Computed values

Formula & System & Functional & Remark & ²H quadrupole coupling constant C_Q [MHz] & Electric field gradient asymmetry parameter \\
\hline
amorphous-phase In$_{2}$O$_{3}$ & H atom (neighbours In at 1.88 Å (which has 4 O), In at 2.04 Å (5 O); nearest O at 2.52 and 2.69 Å) at an O vacancy holding two H (charge +2; as one H on metal and a hydroxyl; the missing O was bonded to 3 In; nearest metals In at 2.2 Å, In at 2.3 Å, In at 2.4 Å, In at 3.2 Å and In at 3.2 Å) & r²SCAN & such values missed their lab check, which had only other elements; a learned potential made the glass & 0.046 & 0.32 \\
amorphous oxide of In and Ga in the atomic ratio 1:5 & H atom (neighbours Ga at 1.60 Å (which has 4 O), Ga at 1.94 Å (4 O); nearest O at 2.30 and 2.37 Å) at an O vacancy with one H 4.1 Å away (charge +1; as H on metal; the missing O was bonded to 3 Ga; the metals nearest to the vacant site are Ga at 2.2 Å, Ga at 2.6 Å, Ga at 2.9 Å, Ga at 3.1 Å and Ga at 3.1 Å) & LAK on r2SCAN geometries & such values missed their lab check, which had only other elements; a learned potential made the glass & 0.062 & 0.68 \\
amorphous oxide of In and Ga in the atomic ratio 1:1 & H atom (neighbours In at 1.74 Å (which has 4 O); nearest O at 2.60 and 2.67 Å) at an O vacancy with one H 2.1 Å away (charge -1; as H on metal; the missing O was bonded to 2 In and 1 Ga; the metals nearest to the vacant site are Ga at 1.6 Å, In at 2.0 Å, In at 2.2 Å, In at 3.7 Å and Ga at 3.7 Å) & LAK on r2SCAN geometries & such values missed their lab check, which had only other elements; a learned potential made the glass; it may ionize in a larger cell; metals trap two of the electrons, and in HSE06 such forms are almost never as stable as charge +1 & 0.060 & 0.17 \\
amorphous oxide of Ga and Zn in the atomic ratio 2:1 & H atom (of a hydroxyl; nearest O at 0.994 and 1.66 Å; its O has Ga at 1.86 Å (which has 5 O), Ga at 1.93 Å (5 O)) at interstitial H (charge -1; as a hydroxyl; nearest metals Ga at 2.4 Å, Ga at 2.4 Å, Ga at 2.7 Å, Zn at 2.8 Å and Ga at 3.1 Å) & HSE06 on r2SCAN geometries & such values missed their lab check, which had only other elements; a learned potential made the glass; metals trap two of the electrons; includes a lasting rearrangement of the glass & 0.203 & 0.10 \\